Simulation summary

Compound, Space group, System, Method, Remark, Result
ordered CdTe0.5Se0.5, P-4m2, vanadium-for-Cd substitution, r²SCAN+rVV10 with HSE06 band edges, further charges may be stable, donor level (+1/0) above E_v 0.91 eV; donor level (+1/0) below E_c 0.44 eV
Mg2Te3Zn, Cc, H interstitial, HSE06, -, transition level (+1/-1) above E_v 1.27 eV; transition level (+1/-1) below E_c 1.66 eV
zinc blende CdTe, -, In-for-Cd substitution complexed with the H interstitial, r2SCAN, -, transition level (+2/0) above E_v 0.46 eV
CdGa4P4S, R3m, "Ga vacancy, 3a (0, 0, 0.59)", HSE06, further charges may be stable, donor level (+1/0) above E_v 0.59 eV; donor level (+1/0) below E_c 1.77 eV; transition level (0/-2) above E_v 0.77 eV; transition level (0/-2) below E_c 1.59 eV; triple acceptor level (-2/-3) above E_v 1.25 eV; triple acceptor level (-2/-3) below E_c 1.11 eV
CuLa3Se7Sn, P63, Sn vacancy, HSE06, -, transition level (-2/-4) above E_v 1.51 eV; transition level (-2/-4) below E_c 0.67 eV
Dy2O3, Ia-3, interstitial Cr, r²SCAN with HSE06 band edges, further charges may be stable; 4f levels left out, transition level (+4/+3) above E_v 0.72 eV; transition level (+4/+3) below E_c 4.77 eV; triple donor level (+3/+2) above E_v 3.15 eV; triple donor level (+3/+2) below E_c 2.33 eV; double donor level (+2/+1) above E_v 3.95 eV; double donor level (+2/+1) below E_c 1.53 eV
BCl2KO3Zn2, R32, S-for-Cl substitution, HSE06, further charges may be stable, acceptor level (0/-1) above E_v 2.97 eV; acceptor level (0/-1) below E_c 2.61 eV
LiInMo3O8, P3m1, Sn on In's site, DD-RSH-CAM, further charges may be stable, donor level (+1/0) above E_v 2.43 eV; donor level (+1/0) below E_c 0.71 eV
ordered Mg0.2Cd0.8Te, I-4m2, H interstitial, r²SCAN+rVV10 with HSE06 band edges, -, transition level (+1/-1) above E_v 1.26 eV; transition level (+1/-1) below E_c 0.60 eV
sinoite (N2OSi2), -, B-for-Si substitution complexed with a B-for-Si substitution, PBE0, -, double acceptor level (-1/-2) above E_v 2.92 eV
α-P2Zn, P43212, "C-for-P substitution, 8b position, fractional coordinates 0.01, 0.02, 0.37", HSE06, -, acceptor level (0/-1) above E_v 0.45 eV; acceptor level (0/-1) below E_c 1.70 eV
ordered SrSe0.75S0.25, R-3m, "Se vacancy, 6c (0, 0, 0.25)", r²SCAN+rVV10 with HSE06 band edges, further charges may be stable, double donor level (+2/+1) above E_v 1.36 eV; double donor level (+2/+1) below E_c 1.73 eV; donor level (+1/0) above E_v 2.58 eV; donor level (+1/0) below E_c 0.51 eV